Simulation summary

MgHgCd₂Se₄ (I4̄), superlattice, 1/1 stacking by M08-SO → theoretical band gap 3.0 eV